1. β-Ga2O3 (C2/m), Be on Ga's site, on the 4i site with 4 O neighbours at a mean 1.85 Å: r2SCAN with HSE06 band edges + a polaron self-interaction correction (remark: this method missed its lab check on levels) ZPL energy for electron capture by the 0 charge state 2.60 eV, reorganization energy for electron capture by the q = 0 defect 1.19 eV, average phonon energy ⟨ħω⟩ for electron trapping at a defect of charge 0 61 meV, lower limit on the Huang–Rhys factor for electron capture by a center of charge 0 19.5, classical activation energy for non-radiative electron capture by a centre of charge 0 0.41 eV, luminescence band width at 300 K for capture of an electron by the defect with charge 0 0.70 eV
2. polar orthorhombic zirconium oxide, Cu atom occupying a Zr lattice site (Cu_Zr): HSE (remark: this method missed its lab check on levels) 0–0 transition energy for hole capture starting from charge state -3 3.86 eV, Franck–Condon relaxation energy on hole trapping by the -3 charge state 1.59 eV, mean phonon energy Eph for capture of a hole by the -3 charge state 50 meV, Huang–Rhys factor S (lower bound, hole capture, q = -3) 31.9, classical barrier for nonradiative hole capture in charge state -3 0.81 eV, photoluminescence peak energy for radiative recombination of a valence-band hole with the defect in charge state -3 2.27 eV